Computed values

DFT (LDA) run on Hg4SSe2Te [C2/m, No. 12] finished: average DOS within approximately ±0.2 eV of the Fermi level = 0.436 states/eV per atom
r²SCAN+rVV10 run on Fe4TiTa [F-43m, No. 216] (remark: doubtful) finished: average DOS within approximately ±0.2 eV of the Fermi level = 0.695 states/eV per atom, DOS spin polarization near EF = -13.09 %, highest spin magnetic moment among all atomic sites = 2.361 Bohr magnetons
DFT-HSE06 run on GaPt2TiSr [I-4m2, No. 119] finished: average DOS within approximately ±0.2 eV of the Fermi level = 0.737 states/eV per atom
DFT-PBEsol run on Ru2W2Ta [I4/mmm, No. 139] finished: average DOS within approximately ±0.2 eV of the Fermi level = 1.168 states/eV per atom, G_VRH = 66.08 GPa, VRH Young's modulus = 183.1 GPa, elastic stiffness constant C11 = 333.3 GPa, elastic stiffness constant C12 = 248.3 GPa, elastic stiffness constant C13 = 243.6 GPa
DFT (LDA) run on W3Nb [P4/mmm, No. 123] finished: average DOS within approximately ±0.2 eV of the Fermi level = 0.379 states/eV per atom, mean Fermi speed = 8.269 10⁵ m/s, G_VRH = 133.2 GPa, VRH Young's modulus = 348.1 GPa, elastic stiffness constant C11 = 470.6 GPa, elastic stiffness constant C12 = 234.3 GPa
DFT-HSE06 run on Cd3Mg2Te5 [R-3m, No. 166] finished: average DOS within approximately ±0.2 eV of the Fermi level = 0.186 states/eV per atom
DFT-PBEsol run on InCd3La6 [Pmm2, No. 25] (remark: doubtful) finished: average DOS within approximately ±0.2 eV of the Fermi level = 1.235 states/eV per atom
GFN1-xTB (tight binding) run on Si3CGe2 [I-4m2, No. 119], uniaxial [110] strain of -3.6%, laterally clamped finished: average DOS within approximately ±0.2 eV of the Fermi level = 0.076 states/eV per atom, E(ε) − E(0) = 12.53 meV atom⁻¹, axial stress under uniaxial loading (tensile positive) = -6.048 GPa
DFT (LDA) run on TiS (titanium monosulfide) [P-6m2, No. 187], +1.5% shear, axes [1-100] and [0001] finished: average DOS within approximately ±0.2 eV of the Fermi level = 0.196 states/eV per atom, mean Fermi speed = 2.240 10⁵ m/s, E(ε) − E(0) = 1.670 meV atom⁻¹, shear stress = 2.554 GPa
DFT-r2SCAN run on NbWSnP [Imm2] finished: average DOS within approximately ±0.2 eV of the Fermi level = 0.272 states/eV per atom, mean Fermi speed = 4.660 10⁵ m/s, directionally averaged bare plasma frequency = 3.046 eV, direction-averaged ρλ = 28.19 10⁻¹⁶ Ω m²
DFT-r2SCAN run on CaTiCu2Ge [I-4m2] finished: average DOS within approximately ±0.2 eV of the Fermi level = 0.507 states/eV per atom, directionally averaged bare plasma frequency = 2.415 eV, bare in-plane plasma frequency ωp,ab = 2.837 eV, ωp ∥ c = 1.184 eV, direction-averaged ρλ = 25.38 10⁻¹⁶ Ω m², in-plane ρ0 × λ (⊥ c) = 18.87 10⁻¹⁶ Ω m²
optB88-vdW run on NbSnS2Se2 [P-3m1] finished: average DOS within approximately ±0.2 eV of the Fermi level = 0.389 states/eV per atom